Simulation summary

## SnTi in P6₃mc, hexagonal
DFT (PBE) results
average DOS within approximately ±0.2 eV of the Fermi level: 0.981 states/eV per atom
DOS spin polarization near EF: -0.05 %
maximum local spin moment: 0.779 Bohr magnetons